| Crystal | Functional | Remark | Thermodynamic threshold (T = 0 K) [eV] |
|---|---|---|---|
| the gas-phase dissociative electron attachment e⁻ + SiFCl2 → SiFCl + Cl⁻ | CCSD(T)//ωB97X-D3(BJ) | not checked against measurements | -0.83 |